crystal; symmetry; system; functional; remark; result
wurtzite GaN; P63mc; Be on Ga's site next to Mg on Ga's site; r²SCAN; the host may rearrange around Be_Ga–Mg_Ga(+1); transition level above valence band (+1/-1) -0.33 eV
SrMg2S3; P-3m1; Sr vacancy; r2SCAN with HSE06 band edges; further charges may be stable; "transition level above valence band (+2/-2) 0.78 eV; transition level below conduction band (+2/-2) 2.76 eV"
zinc blende GaSb; -; Ga antisite on the Sb site; HSE; Ga_Sb(-1) may not be converged; "transition level above valence band (-1/-2) 0.23 eV; transition level below conduction band (-1/-2) 0.53 eV"
Sb₄(P₂Se₆)₃; P2₁/c; As-on-Se substitution, at (0.16, 0.65, 0.11) on a 4e lattice site; r2SCAN+rVV10 with HSE06 band edges; -; "transition level above valence band (+1/-1) 0.66 eV; transition level below conduction band (+1/-1) 1.41 eV"
C₄H₆AgN₃; I4̄2d; missing H atom, at (0.06, 0.62, 0.63) on a 16e lattice site; DD-RSH-CAM; -; "transition level above valence band (+1/0) 1.23 eV; transition level below conduction band (+1/0) 5.21 eV; transition level above valence band (0/-1) 4.48 eV; transition level below conduction band (0/-1) 1.97 eV"
LaCuS₂; P2₁/c; Zr-on-La substitution; r2SCAN with HSE06 band edges; further charges may be stable; "transition level above valence band (+1/0) 1.66 eV; transition level below conduction band (+1/0) 0.53 eV"
Ba₂DySbO₆; Fm3̄m; W-on-Sb substitution; HSE; 4f levels left out; "transition level above valence band (+1/0) 3.74 eV; transition level below conduction band (+1/0) 1.90 eV; transition level above valence band (0/-1) 4.33 eV; transition level below conduction band (0/-1) 1.30 eV; transition level above valence band (-1/-2) 4.88 eV; transition level below conduction band (-1/-2) 0.76 eV"
Sr₂Sb₂O₂Se₃; C2/m; N-on-O substitution; r2SCAN with HSE06 band edges; By its imaginary polar vibration the perfect crystal would distort at 0 K, and these numbers are for the undistorted form; "transition level above valence band (0/-1) 0.00 eV; transition level below conduction band (0/-1) 1.16 eV"
R-Nb2O5; C2/m; Nb vacancy; HSE; -; "transition level above valence band (0/-1) 1.58 eV; transition level below conduction band (0/-1) 2.24 eV; transition level above valence band (-1/-2) 2.51 eV; transition level below conduction band (-1/-2) 1.30 eV"
Cd₄SeS₃; Pmn2₁; Fe-on-Cd substitution, crystallographic site 4b, atomic coordinates (0.24, 0.66, 0.98); HSE; -; "transition level above valence band (+1/0) 0.64 eV; transition level below conduction band (+1/0) 1.40 eV"
Ba₂InSbSe₅; Cmc2₁; Te-on-Sb substitution; r2SCAN+rVV10 with HSE06 band edges; "further charges may be stable; By its imaginary polar vibration the perfect crystal would distort at 0 K, and these numbers are for the undistorted form"; "transition level above valence band (+1/-1) 0.87 eV; transition level below conduction band (+1/-1) 0.61 eV"
NaErS₂; R3̄m; Fe-on-Er substitution; DD-RSH-CAM; 4f levels left out; "transition level above valence band (+1/0) 0.04 eV; transition level below conduction band (+1/0) 3.89 eV; transition level above valence band (0/-1) 1.84 eV; transition level below conduction band (0/-1) 2.09 eV"